Computed values

Pr₄InTe₃ (praseodymium indium telluride) (space group #221) by r2SCAN, with independent particles => film's extinction coefficient k at 365 nm 1.42, film's refractive index n at 365 nm 2.59
GdI₄ (gadolinium iodide) (space group #12) by r2SCAN with the gap of HSE06, with independent particles => film's extinction coefficient k at 365 nm 0.04, film's refractive index n at 365 nm 2.21
Mn₂FeTaO₆ (manganese iron tantalum oxide) (space group #146) by r2SCAN+U with the gap of HSE06, with independent particles => film's extinction coefficient k at 365 nm 0.34, film's refractive index n at 365 nm 2.20
intermetallic IrPt₄ (space group #166) by r2SCAN, with independent particles => film's extinction coefficient k at 365 nm 3.37, film's refractive index n at 365 nm 1.50
Ho₂InTe (holmium indium telluride) (space group #63) by r2SCAN+rVV10, with independent particles => film's extinction coefficient k at 365 nm 1.45, film's refractive index n at 365 nm 2.58
C40 VSi2 (space group P6422) by r2SCAN+rVV10, with independent particles => film's extinction coefficient k at 365 nm 1.79, film's refractive index n at 365 nm 3.91
SnCu₂TeSe₂ (space group #44) by r2SCAN, with independent particles => film's extinction coefficient k at 365 nm 1.39, film's refractive index n at 365 nm 2.83
Fe₂WO₆ (iron tungsten oxide) (space group #60) by r2SCAN+U with the gap of HSE06, with independent particles => film's extinction coefficient k at 365 nm 0.24, film's refractive index n at 365 nm 3.08
intermetallic V₂Cu (space group #71) by r2SCAN, with independent particles => film's extinction coefficient k at 365 nm 3.27, film's refractive index n at 365 nm 2.57
Li₃Ho₅S₈ (lithium holmium sulfide) (space group #166) by r2SCAN, with independent particles => film's extinction coefficient k at 365 nm 0.11, film's refractive index n at 365 nm 2.62
Y3InN (space group Pm-3m) by r2SCAN, with independent particles => film's extinction coefficient k at 365 nm 2.21, film's refractive index n at 365 nm 1.84
intermetallic Dy₂Tl (space group #59) by r2SCAN, with independent particles => film's extinction coefficient k at 365 nm 2.30, film's refractive index n at 365 nm 2.60
NbCoSi (niobium cobalt silicide) (space group #62) by r2SCAN, with independent particles => film's extinction coefficient k at 365 nm 2.64, film's refractive index n at 365 nm 2.84
Hf₂TiCo₂Si₃ (hafnium titanium cobalt silicide) (space group #63) by r2SCAN, with independent particles => film's extinction coefficient k at 365 nm 2.25, film's refractive index n at 365 nm 2.73
TaCuSi (tantalum copper silicide) (space group #62) by r2SCAN, with independent particles => film's extinction coefficient k at 365 nm 2.32, film's refractive index n at 365 nm 2.98
Sc₅ZrC₄ (scandium zirconium carbide) (space group #12) by r2SCAN, with independent particles => film's extinction coefficient k at 365 nm 1.66, film's refractive index n at 365 nm 2.39
intermetallic CaMn₂Bi₂ (space group #164) by r2SCAN with the gap of HSE06, with independent particles => film's extinction coefficient k at 365 nm 2.29, film's refractive index n at 365 nm 3.11
intermetallic LaMg₄Rh₂ (space group #136) by r2SCAN, with independent particles => film's extinction coefficient k at 365 nm 2.83, film's refractive index n at 365 nm 1.53
intermetallic MgPt₂ (space group #227) by r2SCAN, with independent particles => film's extinction coefficient k at 365 nm 2.58, film's refractive index n at 365 nm 1.54
Sc6Ga2N (space group Fm-3m) by r2SCAN, with independent particles => film's extinction coefficient k at 365 nm 1.89, film's refractive index n at 365 nm 1.87
Sc2VIr5B2 (space group P4/mbm) by r2SCAN, with independent particles => film's extinction coefficient k at 365 nm 3.09, film's refractive index n at 365 nm 3.50
Hf₂Se₃ (hafnium selenide) (space group #9) by r2SCAN, with independent particles => film's extinction coefficient k at 365 nm 1.07, film's refractive index n at 365 nm 2.40
YZrB₄ (yttrium zirconium boride) (space group #191) by r2SCAN, with independent particles => film's extinction coefficient k at 365 nm 2.20, film's refractive index n at 365 nm 2.83
Ti3Rh2In3 (space group P-62m) by r2SCAN, with independent particles => film's extinction coefficient k at 365 nm 2.80, film's refractive index n at 365 nm 3.11